{"compound": "Pt₂Cd₃", "space_group": "P3̄m1", "method": "r²SCAN", "frequency of the lowest Γ-point optical mode (negative values denote imaginary frequencies) [1/cm]": 72.70}